Simulation summary

Q: What does DFT-r2SCAN give for MgCu2SiS4 (space group I-42m)?
A: The elastic stiffness constant C33 is 101.0 GPa, the elastic stiffness constant C44 is 44.50 GPa, the Poisson's ratio (Voigt–Reuss–Hill average) is 0.324, the longitudinal sound velocity v_l (polycrystalline) is 6.027 km/s, the aggregate shear-wave velocity V_S is 3.077 km/s and the θ_D from the mean sound velocity is 387.8 K.

Q: What does PET-MAD-S 1.6 (machine-learned potential) give for BaLa3 (space group P4/mmm)?
A: The heat of formation is 0.07 eV atom⁻¹.

Q: What does optPBE-vdW give for Ga4InPSb4 (space group R3m)?
A: The cell volume per atom is 29.8 Å³/atom.

Q: What does RS-DDH give for SnZr2HfO8 (space group P-42m)?
A: The computed lowest direct bandgap is 5.977 eV.

Q: What does rMS-RPBEl give for LaAg4Ga2 (space group I4/mmm)?
A: The heat of formation is -0.25 eV atom⁻¹.

Task: estimate the DFT-r2SCAN result for Al5PtRu4 (space group P4/mmm).
Answer: electron-phonon resistivity at 300 K 11.8 μΩ cm

Q: What does MACE-MPA-0 (machine-learned potential) give for PdGa2 (space group Fm-3m)?
A: The longitudinal sound velocity v_l (polycrystalline) is 3.543 km/s, the aggregate shear-wave velocity V_S is 1.359 km/s and the θ_D from the mean sound velocity is 174.9 K.

Task: estimate the GAM result for GaNiCuBa (space group R3m).
Answer: DOS within ~0.2 eV of E_F 0.765 states/eV per atom and average Fermi velocity 3.988 10⁵ m/s

Q: What does DFT-r2SCAN give for SnZnAu2Sr (space group I-4m2)?
A: The electron-phonon resistivity at 300 K is 30.8 μΩ cm.

Task: estimate the DFT-r2SCAN result for Ir3Nb (space group R-3m).
Answer: θ_D from the mean sound velocity 464.8 K

Task: estimate the DFT-HSE06 result for AuNb4C2S (space group P-6m2).
Answer: DOS within ~0.2 eV of E_F 0.272 states/eV per atom

Q: What does DFT-PBEsol give for Sc3Sb2Se (space group P-3m1) (in the unit cell of Y3Sb2Se)?
A: The out-of-plane (c-axis) ρλ product is 34.01 10⁻¹⁶ Ω m².

Q: What does r2SCAN+D3(BJ) give for ordered W0.5Mo0.5Se2 (space group Cm)?
A: The wavenumber of the lowest-lying optical phonon at the Brillouin zone centre (negative if imaginary) is 104.1 cm⁻¹.

Q: What does DD-r2SCANH+SOC give for LiScCaS3 (space group C2/m)?
A: The computed lowest direct bandgap is 2.947 eV.

Q: What does DFT-r2SCAN give for CuAg2Pt3 (space group P-3m1) (uniaxially strained by +1% along [11-20])?
A: The wavenumber of the lowest-lying optical phonon at the Brillouin zone centre (negative if imaginary) is 32.18 cm⁻¹.

Q: What does DFT-r2SCAN give for SnCdCu2STe3 (space group Cm) (pressurized to 1 GPa)?
A: The distance from Cu to its farthest first-shell neighbor is 2.275 Å and the dilatation ΔV/V is -1.782 %.

Task: estimate the DFT-HSE06 result for AlPt3 (space group P-6m2) (in the unit cell of Au3Al) (remark: doubtful).
Answer: average Fermi velocity 7.802 10⁵ m/s

Q: What does DFT-r2SCAN give for GaAlZn3CdNa2Te8 (space group P1)?
A: The directionally averaged hole effective mass (harmonic mean) is 0.398 m_e, the Hill-averaged shear modulus G_H is 12.76 GPa, the Hill Young's modulus E_H is 34.29 GPa, the Poisson's ratio (Voigt–Reuss–Hill average) is 0.344 and the longitudinal sound velocity v_l (polycrystalline) is 3.365 km/s.

Q: What does DFT-PBEsol give for AlGa3SbN3 (space group Pm)?
A: The heat of formation is -0.33 eV atom⁻¹.

Task: estimate the DFT-r2SCAN result for NbCrBa2SO5 (space group I4mm) (remark: not the ground state; without LO-TO splitting).
Answer: highest Γ-point phonon frequency 688 cm⁻¹

Task: estimate the DFT-HSE06 result for FeNaO3 (space group R-3).
Answer: heat of formation -1.21 eV atom⁻¹

Q: What does DFT-PBEsol give for Sr3SSe2 (space group Immm)?
A: The heat of formation is -2.12 eV atom⁻¹.

Task: estimate the DFT-PBEsol result for Hg7SeTe6 (space group R3m).
Answer: incompressibility 43 GPa

Task: estimate the r2SCAN+SOC result for Si3Sb4 (space group P6_3/m).
Answer: cell volume per atom 32.4 Å³/atom